First-principles data

At the PBEsol on HSE06 geometries level, Co_Si in zincblende Si0.5Ge0.5 (space group F-43m, no. 216) (an ordered alloy, charge -1, spin 1, about Cs symmetry) shows a net unpaired spin on all cobalt atoms combined of 1.35 electrons, a net unpaired spin on all germanium atoms combined of 0.36 electrons and a net unpaired spin on all silicon atoms combined of 0.29 electrons.